Simulation summary

The (100) surface of Pt5Sn in C2/m (16.7 Å film) was studied in HISS, where its calculated band gap equals 0.00 eV.
Within vdW-DF2, Ga3BN3P in P3m1 is found to have a calculated band gap of 0.56 eV.